- InAl2NP2 [Imm2]: SG4 (remark: doubtful) direction-averaged optical dielectric constant 8.953, static refractive index n(0) averaged over directions 2.992
- Sn₃CdSe₄(110) surface [#123], film thickness 14.7 Å: optPBE-vdW (remark: doubtful: it includes the strain energy of another functional's geometry) specific surface energy 0.32 J m⁻²
- ZnSnSeTe [#186], nanosheet, 2-layer: optB86b-vdW+U (remark: doubtful) E_vac − E_CBM 5.50 eV
- ordered Mg₀.₅Cd₀.₂₅Zn₀.₂₅O(100) surface [#121], film thickness 4.7 Å: hybrid DFT (HSE06) (remark: doubtful: it includes the strain energy of another functional's geometry) specific surface energy 2.42 J m⁻²